DFT results

HSE06 on r2SCAN geometries run on a-InGaZnO4 at a low density of 5.53 g/cm³, H atom (of a hydroxyl; nearest O at 0.988 and 1.79 Å; its O has Ga at 1.88 Å (which has 4 O), In at 2.18 Å (5 O)) at interstitial H (charge +1; as a hydroxyl; nearest metals Ga at 2.3 Å, In at 2.8 Å, In at 2.9 Å, In at 3.2 Å and In at 3.3 Å) (remark: such values missed their lab check, which had only other elements; a learned potential made the glass) finished: C_Q(²H) = 0.228 MHz, quadrupolar asymmetry = 0.10